Calculations on the etch step (*N)SiF3 + HCl(g) → *NH + SiClF3(g) (HCl breaking the last Si-N back bond; once the site has reacted with 2 HF; the site also has a dative bond to *NH2) on a-Si₃N₄ surface model with 4.3 NH₂ sites and 4.3 NH sites per nm² (initial coordination shell of Si: three F at 1.61, 1.61 and 1.63 Å, two N at 1.73 and 2.15 Å, rupture of the 1.73 Å bond, supercell area 1.16 nm²) with HSE06-D3(BJ)//r2SCAN+rVV10 (remark: one patch of a glass that a learned potential made; one site of one small amorphous model; the surface is metastable, as it has a lower form) yield a calculated gap of the thin slab with its surface states (before the step) of 4.64 eV, a highest occupied level of the slab (before the step, relative to vacuum) of -5.59 eV and a lowest unoccupied level of the slab (before the step, relative to vacuum) of -0.95 eV.
Calculations on the etch step H(g) → H (on the site's neighbour Ge), with the surface's Ge-Ge parted (the first reaction of H• near the Ge-Ge back bond of (*Ge)(*Si)GeH2; once the site has reacted with 1 H2) on H-terminated Si₀.₅Ge₀.₅(100)-(2×1) with one H per dimer atom (near the site: one Ge that starts bonded to Si at 2.39, Ge at 2.43, Ge at 2.44 and Ge at 2.45 Å, 1.22 nm² cell) with r2SCAN+rVV10 (remark: its k-points omit Γ, so the gap may be too wide; one random arrangement of the alloy) yield a calculated gap of the thin slab with its surface states (before the step) of 1.76 eV and a calculated gap of the thin slab with its surface states (with the products adsorbed) of 0.65 eV.
With HSE06-D3(BJ)//r2SCAN+rVV10, we obtain for the etch step (*Si)2(*SiI)SiI + H2O(g) → (*Si)2SiI(OH) + *SiHI (H2O breaking the Si-Si dimer bond) on I/Si(100)-(2×1) with I-Si-Si-I dimers (computational cell spanning 1.18 nm² in the surface plane) (remark: includes the strain of a crowded layer; its k-points omit Γ, so the gap may be too wide) a calculated gap of the thin slab with its surface states (before the step) of 1.84 eV, a highest occupied level of the slab (before the step, relative to vacuum) of -5.86 eV, a lowest unoccupied level of the slab (before the step, relative to vacuum) of -4.01 eV, a calculated gap of the thin slab with its surface states (at the transition state) of 1.86 eV and a calculated gap of the thin slab with its surface states (with the products adsorbed) of 1.88 eV.
With r2SCAN+rVV10, we obtain for the reaction O-WF5* + iPrOH → O-WF4(OiPr)* + HF (co-reactant's ligand exchange; following O-H* + WF6 → O-WF5* + HF; the grafted W is bonded to one O of the surface) on α-cristobalite SiO2(101) with 4.9 single silanols per nm² (1.63 nm² cell) a calculated gap of the thin slab with its surface states (before the step) of 3.35 eV, a calculated gap of the thin slab with its surface states (at the transition state) of 3.53 eV and a calculated gap of the thin slab with its surface states (after the step, with any gaseous product gone) of 3.75 eV.